First-principles data

Calculations on an O atom (bonded to 2 In and 2 Zn; 2.84 Å from the defect) at an O vacancy holding two H (charge +2; as one H on metal and a hydroxyl; the missing O was bonded to 1 In and 3 Zn; nearest metals Zn at 1.9 Å, In at 1.9 Å, Zn at 2.0 Å, Zn at 3.1 Å and Zn at 3.2 Å) in a-InGaZnO4 (low density, 4.75 g/cc) with HSE06 on r2SCAN geometries (remark: such values missed their lab check; a learned potential made the glass) yield a ¹⁷O QCC (C_Q) of 2.14 MHz.